Computed values

Q: What does DFT-PBE give for TlGaSTe [Pm]?
A: The volume is 32 Å³/atom.